Q: What does r2SCAN molecular dynamics give for the recoil ejection of Cl from the surface of initially bare Ge(100), with buckled dimers (p(2×2)), then modified (added HCl: 4.7 per nm²) (kick along the outward normal to the Cl atom, which has 1 Cl-Ge bond to the surface and is outermost, 1.28 nm² cell at 0 K) (remark: not checked against measurements)?
A: The outward kinetic energy left to the Cl once it has escaped (estimated after a recoil of 4.224 eV) is 0.19 eV and the outward kinetic energy left to the Cl once it has escaped (estimated after a recoil of 5.473 eV) is 1.52 eV.